Calculated properties

Calculations on the first transition state in the aqueous cleavage of the In-O bond of [In(OH)3-OSi(OH)3]⁻ (a cluster model of a silicate of In) by H3PO4 (3 further explicit waters, etchant at 1 mol/L, a path on which the metal first binds the new group; at this point: In-O forms and In-O breaks) with B3LYP-D4/C-PCM yield an internuclear distance of the scissile In–O bond to the leaving group of 2.113 Å, a magnitude of the imaginary wavenumber of 61 cm⁻¹, an indium–oxygen separation along the forming bond of 2.342 Å and an angle θ between the incipient bond and the bond to the leaving group (LG) of 88 degrees.